LDA (VWN) gives NiCoCu6 (P-6m2) (remark: doubtful) a spin polarization ratio near the Fermi energy of -30.06 %.

MACE-MPA-0 (machine-learned potential) gives InCu6Pt (P-6m2) (5 GPa) an average volume per atom of 13 Å3/atom.

DFT (PBEsol) predicts that ZnCdNa2F6 (Fm-3m) has a mass density of 3.869 g/cc, an average distance from each atom to its closest neighbor of 2.205 Å, an a of 8.339 Å and a mean distance between the sodium site and the 12 closest atoms of 2.949 Å.

AM05 predicts that CuY3O (P4/mbm) has an average DOS within approximately ±0.2 eV of the Fermi level of 0.770 states/eV per atom.

MACE-MPA-0 (machine-learned potential) predicts that Au4TeSe5 (I4/m) (remark: without LO-TO splitting) has a highest-frequency Γ mode without LO–TO splitting of 148 1/cm.

r2SCAN+SOC gives Hf3Ga2 (P4/mbm) (+1% biaxial strain in the (001) plane) an average DOS within approximately ±0.2 eV of the Fermi level of 0.997 states/eV per atom, a strain-induced change in total energy of 1.604 meV atom⁻¹ and an average in-plane stress (σ_xx + σ_yy)/2 (tensile > 0) of 1.010 GPa.

PET-MAD-S 1.6 (machine-learned potential) gives La3CaTe4 (Cmmm) an average volume per atom of 33 Å3/atom.

HSE06 hybrid DFT predicts that Bi2CuAgO2Se2 (P-4m2) has a CBM effective mass of 0.20 m0.

optPBE-vdW gives In2Sc2SeS5 (Cm) a direction-averaged hole mass m_h (harmonic mean) of 0.622 m0.

PET-OMat-S (machine-learned potential) predicts that HfNbMo2N4 (P3m1) has an average volume per atom of 11 Å3/atom.

MACE-MPA-0 (machine-learned potential) gives In5P2As2Sb (C2) an average volume per atom of 29 Å3/atom.

HSE06 hybrid DFT predicts that BaGa2HfO6 (R-3) has a calculated E_g of 5.1 eV.

DFT-LDA predicts that Nb2Rb3S11 (C2/c) (using the K3Nb2S11 cell parameters) (remark: doubtful) has a direction-averaged hole mass m_h (harmonic mean) of 5.731 m0.

LAK predicts that MoK3Te4 (I-43m) (remark: doubtful: it includes the strain energy of another functional's geometry) has an E_form of -0.7 eV per atom.

DFT (PBEsol) gives Co3RuNi4Si4 (Cm) a magnetic moment of 0.1 μB/atom.

r2SCAN meta-GGA gives PtOsCaSi2 (I-4m2) an average DOS within approximately ±0.2 eV of the Fermi level of 0.281 states/eV per atom.

MGGAC predicts that Ni3Pt4Co3Mn2 (P2/m) has a magnetic moment of 1.4 μB/atom.

DFT-LDA gives Ga3Co4Cr (P4/mmm) (12 GPa) an average volume per atom of 11 Å3/atom.

r2SCAN meta-GGA gives Cu2CrSiSe4 (I-42m) an E_form of -0.4 eV per atom.

PET-OMat-S (machine-learned potential) predicts that AuAgCaSiTe3Se (P1) has an E_form of -0.5 eV per atom.

r2SCAN meta-GGA gives Pt2Nb3W3 (Pmm2) an average volume per atom of 16 Å3/atom.

DFT (PBEsol) predicts that CsKMgPb (Ama2) has a polycrystalline shear wave velocity of 1.184 km s⁻¹ and a Debye temperature (elastic) of 112.2 K.

EV93 predicts that C8H6Cl4 (P-1) (using the C8H6Br4 cell parameters) (remark: doubtful) has a CBM effective mass of 3.47 m0.

r2SCAN meta-GGA gives Zn3MgSeTe3 (P3m1) (using the MgCd3SeTe3 cell parameters) a calculated minimum direct band gap of 0.804 eV.